SiTeS in P2₁/c
functional: r²SCAN+rVV10 with independent particles and HSE06's gap, at 589 nm
birefringence Δn at 589 nm for a photon energy below the direct gap: 0.360
refractive index at 589 nm (for photon energies below the direct gap): 2.66

BaGa2GeS6 in P1
functional: r²SCAN with independent particles and HSE06's gap, at 589 nm
birefringence Δn at 589 nm for a photon energy below the direct gap: 0.061
refractive index at 589 nm (for photon energies below the direct gap): 2.41

GePN3 in P21
functional: r²SCAN with independent particles and HSE06's gap, at 589 nm
birefringence Δn at 589 nm for a photon energy below the direct gap: 0.109
refractive index at 589 nm (for photon energies below the direct gap): 2.05

Hg₂WO₄ in C2/c
functional: r²SCAN with independent particles and HSE06's gap, at 589 nm
birefringence Δn at 589 nm for a photon energy below the direct gap: 0.538
refractive index at 589 nm (for photon energies below the direct gap): 2.47

β-TeO₃
functional: r²SCAN with independent particles and HSE06's gap, at 589 nm
birefringence Δn at 589 nm for a photon energy below the direct gap: 0.062
refractive index at 589 nm (for photon energies below the direct gap): 2.26